{"compound": "RaPbF4", "space_group": "P4/nmm", "method": "r2SCAN+rVV10", "density ρ [g/cm3]": 7.96, "decomposition energy ΔEd (compound minus competing phases) [meV/atom]": 6, "cohesive energy [eV/atom]": 4.73}
{"compound": "maricite NaNiPO4", "space_group": "Pnma", "method": "r2SCAN", "cell volume per atom [Å³/atom]": 10}
{"compound": "vanadium dioxide fluoride", "space_group": "Pmmn", "method": "HSE06", "theoretical band gap [eV]": 3.3}
{"compound": "KReCl6", "space_group": "C2/c", "method": "r2SCAN", "formation energy per atom [eV/atom]": -1.2}
{"compound": "Tb2Mg", "space_group": "I4/mmm", "method": "PBE", "shear modulus μ [GPa]": 19, "Young's modulus of elasticity [GPa]": 49}
{"compound": "KNi2AlO6", "space_group": "P63/mcm", "method": "r2SCAN+rVV10", "magnetization M [μ_B/atom]": 0.0}
{"compound": "USbS", "space_group": "P4/nmm", "method": "r2SCAN", "cell volume per atom [Å³/atom]": 25}
{"compound": "ZrNI", "space_group": "P21/m", "method": "r2SCAN+rVV10", "formation energy per atom [eV/atom]": -1.7}
{"compound": "Cr3Ni2Si", "space_group": "I41/a", "method": "r2SCAN+rVV10", "maximum atomic magnetic moment μ_max [μ_B]": 3.01, "net magnetization [T]": 0.00, "abs(P(EF)) [%]": 0.0, "energy gain of the FM state over the most stable alternative spin configuration [meV per magnetic atom]": -384}
{"compound": "K3Os2Ta2O13", "space_group": "I4/mmm", "method": "r2SCAN", "formation energy per atom [eV/atom]": -2.0}
{"compound": "GdPt9", "space_group": "Cmmm", "method": "PBE", "magnetization M [μ_B/atom]": 0.0}
{"compound": "(SO2)(Cl2)", "space_group": "P2/c", "method": "rev-vdW-DF2", "formation energy per atom [eV/atom]": -0.7}